First-principles data

DFT-r2SCAN gives the undissociated screw dislocation in GaP [F-43m] (Burgers vector 1/2⟨110⟩, line along ⟨110⟩, lowest core structure found, dipole array with cores 19 Å apart) (remark: not checked against measurements; a split core, whose energy depends on the cell; the lowest core is split in two, so its energy depends on the cell) a dislocation core energy per unit length (core radius rc = b) of 0.433 eV/Å and an E/L (core + elastic) of 0.868 eV/Å.